GGA-PBEsol predicts that rhombohedral Ag1 Co3 Rh1 in R3m, no. 160 has a volume of 12.5 Å³/atom.